First-principles data

Task: estimate the r2SCAN meta-GGA result for Ti2VGe6 (C222).
Answer: unit-cell edge length a 4.861 angstrom, b-axis length 8.449 angstrom, lattice constant c 6.705 angstrom, density 7.024 g/cm³, mean nearest-neighbour (NN) spacing 2.624 angstrom and minimum interatomic distance 2.618 angstrom